Calculated properties

* La2MgZn16 intermetallic in #160: r2SCAN meta-GGA C11 163 GPa, C12 51.3 GPa, C13 40.1 GPa, C33 165 GPa, C44 55.3 GPa, C14 -3.4 GPa
* As3PS3Sc8 in #166: r2SCAN meta-GGA N(E_F) 0.45 per eV per atom
* BBr2C2La3 in #62: r2SCAN meta-GGA CIELAB lightness L* 52, CIE a* -4, b* -1, colour coordinate C* (CIELAB) 4
* mercury zinc telluride (Hg2ZnTe3) in #9: r²SCAN+rVV10 C11 72.8 GPa, C12 35.2 GPa, C13 29.9 GPa, C22 73.8 GPa, C23 30.1 GPa, C33 77.4 GPa
* HfTa2Ru intermetallic in #71: r2SCAN meta-GGA ⟨V_Bader⟩(Hf) 13.8 Å^3, ⟨V_Bader⟩(Ta) 17.5 Å^3, ⟨V_Bader⟩(Ru) 21.2 Å^3
* rubidium neptunium vanadium selenide (Rb3NpV2Se6) in #12: r²SCAN+rVV10 local magnetic moment on Np 3.24 μ_B, local magnetic moment on V 2.19 μ_B
* lanthanum magnesium indium germanide (LaMgInGe2) in #156: r2SCAN meta-GGA modulus of the magnesium nuclear quadrupole coupling e²Qq/h 2.92 MHz, highest Mg NQR frequency 0.875 MHz, In-site V_zz -3.16 ×10²¹ V/m², In quadrupolar asymmetry parameter η_Q 0.00, modulus of the indium nuclear quadrupole coupling e²Qq/h 58.9 MHz, highest In NQR frequency 9.82 MHz
* cobalt sesquiselenide (Co2Se3) in #167: r2SCAN meta-GGA volume 17 A^3/atom